Calculations on tetragonal K$_{3}$PdH$_{5}$ [P4/mbm, no. 127] with r²SCAN yield a bandgap pressure coefficient α$_{P}$ of -42.9 meV/GPa, a computed bandgap volume deformation potential α$_{V}$ of 0.80 eV, a computed slope of the minimum direct gap vs. ln(V/V$_{0}$) of 0.80 eV and a bulk modulus B of 18.6 GPa.

With r2SCAN+U, we obtain for rhombohedral TlIn$_{2}$NpBr$_{6}$ [R3, no. 146] a Np 6d electron count per atom (filled states) of 1.7, a Np 5f electron count per atom (filled states) of 4.2, an occupied Np 5f band centre relative to the VBM of -0.40 eV, a Br 4p electron count per atom (filled states) of 5.3 and an occupied Br 4p band centre relative to the VBM of -2.49 eV.

With r²SCAN, we obtain for monoclinic TaNb$_{2}$Se$_{4}$ [C2/m, no. 12] a mean Bader atomic volume of tantalum of 14.8 Å3, a mean Bader atomic volume of niobium of 14.7 Å3 and a mean Bader atomic volume of selenium of 24.2 Å3.

Calculations on orthorhombic FrYSiS$_{4}$ [P2$_{1}$2$_{1}$2$_{1}$, no. 19] with r2SCAN+rVV10 yield a computed energy band gap of 3.23 eV.

Calculations on hexagonal HfZnGa [P$\bar{6}$m2, no. 187] with r²SCAN yield a worst-axis ρ$_{0λ}$ of 23.4 ×10⁻¹⁶ Ω m².

Calculations on tetragonal Ba$_{2}$HoUO$_{6}$ [I4/m, no. 87] with r2SCAN+U yield a net moment of the non-4f electrons of 0.00 μB per formula unit.

With r²SCAN, we obtain for ZrTiNi2Ge4 [P4mm] an incompressibility of 132 GPa.

Calculations on rhombohedral La$_{3}$YO$_{6}$ [R$\bar{3}$, no. 148] with r²SCAN yield a bandgap pressure coefficient α$_{P}$ of 21.9 meV/GPa, a computed bandgap volume deformation potential α$_{V}$ of -2.73 eV, a computed slope of the minimum direct gap vs. ln(V/V$_{0}$) of -2.59 eV and a bulk modulus B of 125 GPa.

Calculations on La2NiSnN [P21/m] with r²SCAN yield a distance between the nearest nickel and nitrogen atoms of 1.88 Å, a distance between the nearest lanthanum and nitrogen atoms of 2.41 Å and a distance between the nearest nickel and tin atoms of 2.57 Å.

Calculations on Sc5Pd9Si7 [P-6] with r²SCAN yield a cell volume per atom of 15.9 A^3/atom.

Calculations on NaAgSn2Br6 [R3] with r2SCAN+rVV10 yield a ΔE$_{hull}$ of 39 meV/atom, an atomization energy per atom of 2.92 eV/atom, a ρ of 4.44 g/cm³ and a spin-orbit-corrected formation energy per atom of -0.899 eV/atom.

Calculations on SrLa2ZrO6 [R3] with r²SCAN yield an elastic constant C$_{11}$ of 223 GPa, an elastic constant C$_{12}$ of 119 GPa, an elastic constant C$_{13}$ of 66.6 GPa, an elastic constant C$_{33}$ of 118 GPa, an elastic constant C$_{44}$ of 46.7 GPa and an elastic constant C$_{14}$ of 3.0 GPa.

Calculations on orthorhombic Ti$_{2}$Ta$_{3}$B$_{6}$ [Cmmm, no. 65] with r²SCAN yield an interband part of Im ε(ω) at a photon energy of 3 eV of 15 and an interband part of Im ε(ω) at a photon energy of 5 eV of 11.

With r²SCAN, we obtain for rhombohedral Sc$_{8}$GeP$_{3}$Te$_{4}$ [R$\bar{3}$m, no. 166] an ω$_{p}$ of 3.35 eV, an rms electron group velocity at E$_{F}$ of 4.92 ×10⁵ m/s, an interconnect figure of merit ρλ of 22.2 ×10⁻¹⁶ Ω m², a lowest plasma frequency ω$_{p}$ of 2.16 eV, a largest intraband plasma frequency of 3.81 eV and a resistivity scaling figure of merit ρλ for the best axis of 17.4 ×10⁻¹⁶ Ω m².

Calculations on monoclinic Y$_{4}$PTe$_{2}$Se [P2/m, no. 10] with r2SCAN+rVV10 yield a mean Bader charge on yttrium atoms of 1.70 e, a mean Bader charge on phosphorus atoms of -2.23 e, a mean Bader charge on tellurium atoms of -1.45 e and a mean Bader charge on selenium atoms of -1.67 e.

Calculations on MnPd3In2 [P4/mmm] with r²SCAN yield an ω$_{p}$ of 5.86 eV, an rms electron group velocity at E$_{F}$ of 7.60 ×10⁵ m/s, an interconnect figure of merit ρλ of 11.2 ×10⁻¹⁶ Ω m², a lowest plasma frequency ω$_{p}$ of 5.00 eV, a largest intraband plasma frequency of 6.25 eV and a resistivity scaling figure of merit ρλ for the best axis of 9.90 ×10⁻¹⁶ Ω m².